{"compound": "Hf4AlC2As", "space_group": "P-6m2", "method": "r2SCAN-L", "DOS near E_F (about ±0.2 eV) [states/eV per atom]": 0.411}
{"compound": "AgAl2LaZn", "space_group": "Imm2, #44", "method": "BLYP", "DOS near E_F (about ±0.2 eV) [states/eV per atom]": 0.481}